Simulation summary

C4HfTa3 (space group Pm-3m, No. 221), B_C center (next to 6 Ta), 1 in every 16 substituted by DFT (r2SCAN) (remark: doubtful) -> substitution energy -0.1 eV
WTaS3Se (space group P3m1), As substituting for Se, 1 in 4 by SevenNet-l3i5 (machine-learned potential) (remark: doubtful: it includes the strain energy of another functional's geometry) -> substitution energy 0.9 eV
MoS3SeW (space group P3m1, No. 156), Bi_W center, 1 in every 4 substituted by MACE-MPA-0+D3(BJ) (machine-learned potential) -> substitution energy 5.3 eV
C3Ta2Zr (space group P-3m1, No. 164), Hf_Zr center, 1 in every 4 substituted by DFT-PBEsol -> substitution energy -0.2 eV